With HSE06@PBE, we obtain for SiGe (R-3m) a theoretical smallest direct gap of 1.403 eV.